{"formula": "bare Pnma-NiSi(010) (shortest cell edge along b)", "case": "surface Ni atom (bonded to 5 Si, and to Cl of the adsorbate; 0.2 Å above the adsorbate-free surface's top heavy atom) beside reacted WCl5 (split into Cl4W (on Ni and Si) and Cl (on Si)), surface concentration Γ = 0.89 nm⁻²", "xc": "r²SCAN on r²SCAN+rVV10 geometries", "remark": "the thin slab distorts; the surface is metastable, as it has a lower form; other products may be lower", "Bader charge of Ni (ground state) [e]": -0.04, "Bader charge of Ni (with the core hole, counting its charge) [e]": 0.24}
{"formula": "pristine (0001) facet of alpha-Al2O3", "case": "band of the symmetric C-H stretch of CH3 bonded to Si (2 modes per cell) at the reacting site after the step SiMe2(NMe2)2 → SiMe2(NMe2)* + NMe2*, cell covering 1.4 square nanometres", "xc": "rev-vdW-DF2", "remark": "such values missed their lab check in r2SCAN+rVV10; other bonds also changed, which the equation doesn't show; the product may have lower forms", "harmonic wavenumber (intensity-weighted mean) [cm-1]": 2908}
{"formula": "fluorinated m-HfO2(001) with 7.6 bridging F/nm²", "case": "F atom (in F3Si; bonded to Si; one of 2 alike) of reacted SiF4 (split into F3Si (on Hf and O) and F (on Hf)), surface concentration Γ = 0.95 nm⁻²", "xc": "HSE06 ΔSCF on r²SCAN+rVV10 geometries", "remark": "its lab check passed, but had no case like this; one of several forms of this termination; the surface is metastable, as it has a lower form; other products may be lower", "core-level F 1s binding energy (from the vacuum level of the adsorbate-free surface, calibrated to one measured line) [eV]": 693.26}
{"formula": "CH3CHO on η2-CuAl(001) with mixed Al/Cu termination (cell axes ordered b < c < a)", "xc": "optB88-vdW//rev-vdW-DF2", "remark": "the same calculation in rev-vdW-DF2 missed its lab check on binding energies", "harmonic free energy of adsorption at 10 Pa (200 °C) [eV]": -0.76, "harmonic free energy of adsorption at 10 Pa (300 °C) [eV]": -0.49, "harmonic free energy of adsorption at 10 Pa (400 °C) [eV]": -0.22}
{"formula": "rhombohedral lanthanum aluminium oxide", "case": "vacancy–N defect pair (V_Al–N_O), lowest-energy structure taken separately for each charge", "xc": "hybrid DFT (HSE06)", "remark": "rough, as the host's stress is far from linear; the supercell may bias an open shell's anisotropy; it may have changed its form; not checked against measurements", "transition level above the valence band top at -2% biaxial strain in the (001) plane (+2/+1) [eV]": 1.624}
{"formula": "Mo(acac)3* -> Mo(CH3C(O)CC(CH3)O)(acac)2* + H* on Mo(110), NH precoverage 6.8 per nm²", "case": "1.75 nm² cell, acac: acetylacetonate", "xc": "harmonic transition-state theory on optB88-vdW//rev-vdW-DF2", "remark": "the same calculation in rev-vdW-DF2 missed its lab check on clean surfaces' barriers; may be too fast, as any rise to the separated fragments isn't counted", "log10 of the forward rate constant in s⁻¹ (200 °C)": 9.1, "log10 of the forward rate constant in s⁻¹ (300 °C)": 9.9, "log10 of the forward rate constant in s⁻¹ (400 °C)": 10.5, "log10 of the reaction probability per collision from the gas (300 °C, if the layer doesn't block it)": 0.0}
{"formula": "amorphous oxide of Ga and Zn in the atomic ratio 5:1", "case": "Ga atom (bonded to 6 O; to 5 O without the defect; 2.31 Å from the defect) at interstitial H (charge +1; as a hydroxyl; nearest metals Ga at 2.3 Å, Zn at 2.3 Å, Ga at 2.6 Å, Ga at 2.7 Å and Ga at 2.8 Å)", "xc": "HSE06 on r²SCAN geometries", "remark": "such values missed their lab check; a learned potential made the glass; includes a lasting rearrangement of the glass", "quadrupole coupling C_Q of ⁷¹Ga [MHz]": 17.4}
{"formula": "amorphous oxide of Ga and Zn in the atomic ratio 1:2", "case": "H on metal at an O vacancy holding one H (charge -1; with two electrons trapped on metals)", "xc": "DFT (r2SCAN)", "remark": "such values missed their lab check, which had only other elements; a learned potential made the glass; some sites may ionize in a larger cell; some sites include a lasting rearrangement of the glass; most sites are probably less stable than at charge +1", "size of the quadrupole coupling C_Q of ²H (mean over 23 sites) [MHz]": 0.067, "size of the quadrupole coupling C_Q of ²H (lowest of 23 sites) [MHz]": 0.028, "size of the quadrupole coupling C_Q of ²H (highest of 23 sites) [MHz]": 0.089, "scatter (1σ) of the size of the quadrupole coupling C_Q of ²H (over 23 sites) [MHz]": 0.014, "size of the quadrupole coupling C_Q of ²H (mean over the 5 sites where it's bonded to 1 Ga) [MHz]": 0.077, "size of the quadrupole coupling C_Q of ²H (mean over the 5 sites where it's bonded to 1 Ga and 1 Zn) [MHz]": 0.078}
{"formula": "bilayer of H-MoSeTe (Se-Mo-Te from the bottom) in AbA AcA stacking", "case": "site order: bottom to top, uppercase = anion", "xc": "HSE06-D3(BJ) on r²SCAN+rVV10 geometries", "remark": "not checked against measurements", "electrostatic potential step (vacuum above minus below) [mV]": 1547.6}
{"formula": "amorphous indium gallium zinc oxide with an atomic ratio of In:Ga:Zn = 1:1:4", "case": "Zn atom (with a share of the trapped electrons; neighbours O at 2.01, 2.05 and 2.08 Å; nearest metal Zn at 2.44 Å; 4.5 Å from the defect) at interstitial H (charge -1; as a hydroxyl; nearest metals Zn at 2.3 Å, Zn at 2.5 Å, Zn at 2.5 Å, Zn at 2.6 Å and Zn at 2.9 Å)", "xc": "DFT (r2SCAN)", "remark": "a learned potential made the glass; metals trap two of the electrons, and in HSE06 such forms are almost never as stable as charge +1; includes a lasting rearrangement of the glass", "gain of s electrons in the atom's sphere (relative to the same atom without the defect)": 0.07}
{"formula": "CuAu-type GaInAs2", "case": "Ga-site Pd (Pd_Ga), total magnetic moment 0 μB for q = +1 and 1 μB for q = 0", "xc": "DD-r²SCAN", "remark": "from an extrapolated curve; such barriers missed their lab check, and real ones can be far lower", "classical capture barrier from the configuration-coordinate curves (electron capture at charge +1) [eV]": 0.79}
{"formula": "amorphous Al2O3 between W(110) electrodes with 6.2 more O per nm²", "case": "W atom (bonded to 1 O at 2.06 Å and 10 W at 2.69 to 3.25 Å; bonded to the added O; 4.4 Å into the electrode from the electrode's other outer plane) at interstitial O (3.3 Å into the electrode from the electrode's outer plane) in a stack", "xc": "PBEsol ΔSCF on r²SCAN geometries", "remark": "atoms' shifts narrowly missed their lab check; one small model of the interface; the stack has a lower, rebuilt form", "core-level W 4f binding-energy shift (relative to the same atom without the defect) [eV]": 0.19, "initial-state part of the W 4f shift (relative to the same atom without the defect) [eV]": 0.26, "final-state (screening) part of the W 4f shift (relative to the same atom without the defect) [eV]": -0.07}
{"formula": "bixbyite diindium trioxide", "sg": "Ia-3, no. 206", "case": "In-site Tc (Tc_In), at the In site with 6 O neighbors (average distance 2.19 Å), spin moment 2 μB in the +2 charge state and 3 μB in the +1 charge state, with the +1 charge state in a metastable structure", "xc": "DD-r²SCAN", "remark": "the host also self-traps holes; such values missed their lab check", "vertical emission energy if radiative (hole capture at charge +1) [eV]": 0.76, "vertical photoionization energy (hole release from charge +2) [eV]": 3.16}
{"formula": "first transition state in the aqueous cleavage of the Si-Si bond of Si(OH)3-Si(SiH3)(GeH3)2 (a cluster model of SiGe) by HF", "case": "3 further explicit waters, etchant at 1 mol/L, associative path; at this point: Si-F forms and H transfer", "xc": "B3LYP-D4/C-PCM", "Si-Si distance (bond to the leaving group) [Å]": 2.338, "magnitude of the imaginary frequency [cm-1]": 152, "Si-F distance (forming bond) [Å]": 2.178, "angle between the forming bond and the bond to the leaving group [degrees]": 80}
{"formula": "hexagonal hafnium diboride (HfB2)", "sg": "P6/mmm, no. 191", "case": "added Pt atom, on a B site, having kicked out the B atom", "xc": "DFT (r2SCAN)", "magnetic moment of Pt [μB]": 0, "relaxation volume [Å³]": 30.5, "shortest Pt-B distance [Å]": 2.05, "shortest Pt-Hf distance [Å]": 2.64}
{"formula": "the transition state of the gas-phase ligand exchange Sb(N(CH3)2)3 + Al(CH3)3 → Sb(N(CH3)2)2(CH3) + Al(N(CH3)2)(CH3)2", "case": "singlet path", "xc": "ωB97X-D3(BJ)", "magnitude of the imaginary frequency [cm-1]": 145, "total Hirshfeld charge on the first reactant's atoms [e]": 0.20}